| Crystal | Symmetry | System | Method | Calculated E_gap [eV] |
|---|---|---|---|---|
| orthorhombic GaAl2LuN4 | Cmmm, no. 65 | - | LDA (VWN) | 2.03 |
| monoclinic SnGa2Sc2O8 | C2/m, no. 12 | - | GW (G₀W₀@r2SCAN) | 5.17 |
| YFeC2 | P4/nmm | on the lattice of LuFeC2 | rVV10 | 0.00 |
| Pb3S4 | Pbam | - | B3PW91 | 0.88 |